We ran LDA on SSb (P-3m1) (remark: doubtful: it relaxed to a cell whose proportions differ from the given one's by over 8%) and found that its lowest q = 0 optical phonon frequency ν_opt (minus sign if imaginary) is 31.44 cm^-1.

When CdNY3 (Pmmm) is calculated with r2SCAN, the lowest q = 0 optical phonon frequency ν_opt (minus sign if imaginary) is 60.03 cm^-1.

We ran PBEsol on Cu4ScTiZr6 (I4mm) ((001)-plane biaxial strain: -2.4%) and found that its lowest q = 0 optical phonon frequency ν_opt (minus sign if imaginary) is 77.09 cm^-1.

When AsB4N2P (Pm) is calculated with r2SCAN, the lowest q = 0 optical phonon frequency ν_opt (minus sign if imaginary) is 174.4 cm^-1.

We ran HSE06 on H2PbRb (C2) and found that its lowest q = 0 optical phonon frequency ν_opt (minus sign if imaginary) is 31.32 cm^-1.

When CdCl3Fr (Pm-3m) is calculated with SG4, the lowest q = 0 optical phonon frequency ν_opt (minus sign if imaginary) is 45.01 cm^-1, the mean electronic dielectric constant ε_∞ is 3.640, the direction-averaged n(0) is 1.908 and the optical birefringence (extraordinary minus ordinary) is 0.000.

We ran rev-vdW-DF2 on AlB2N3 (Cm) (at a pressure of 7.5 GPa) and found that its lowest q = 0 optical phonon frequency ν_opt (minus sign if imaginary) is 147.8 cm^-1, its isotropic average of the lattice thermal conductivity tensor at 300 K is 160.8 W/(m K) and its direction-averaged lattice contribution to the thermal conductivity at 300 K with every element isotopically pure is 168.0 W/(m K).

When CuS3Y2 (P-3m1) is calculated with PBEsol, the lowest q = 0 optical phonon frequency ν_opt (minus sign if imaginary) is -74.03 cm^-1.